Calculated properties

Fe4CoPd in Pm; DFT-PBEsol; density of states within about 0.2 eV of the Fermi level: 0.846 states/eV per atom; spin polarisation near the Fermi level: -39.32 %; largest spin moment on one atom: 2.684 μB
GaSe, 2D sheet, +1% uniaxial strain along the shortest lattice vector, other dimensions fixed; HSE06@PBE; calculated smallest direct gap: 2.561 eV
CeLaTa2Te2 in P4mm; DFT-r2SCAN; density of states within about 0.2 eV of the Fermi level: 1.386 states/eV per atom
Ba2SrTi3O9 in Cmmm, at 20 GPa; DFT-PBEsol; volume: 11.2 Å³/atom